crystal  case  functional  remark  result
Er-doped wurtzite AlN with Er on 50% of cation sites  unstressed, one Al24Er24N48 SQS, +P to −P along the lowest unconstrained path located, 48 f.u. switched  r2SCAN+rVV10  4f levels left out  transition-state volume per cation 27.15 Å^3; c/a ratio at the saddle point 1.431; calculated energy band gap (at the transition state) 2.47 eV
amorphous InGaZnO4 with a low mass density of 5.53 g cm⁻³  Zn atom (bonded to 4 O; 2.65 Å from the defect) at an O vacancy holding two H (charge +2; as one H on metal and a hydroxyl; the missing O was bonded to 2 In, 1 Ga and 1 Zn; nearest metals Ga at 1.7 Å, Zn at 2.0 Å, In at 2.6 Å, In at 2.9 Å and Ga at 3.1 Å)  r2SCAN  not checked against measurements; a learned potential made the glass; without the cell's charged background, about 0.2 eV higher per unit of positive charge; with the core hole its sign may differ  initial-state chemical shift of the Zn 1s binding energy from its mean in the defect-free film -0.30 eV; initial-state Zn 1s core-level binding energy shift relative to the same atom in the defect-free structure 0.21 eV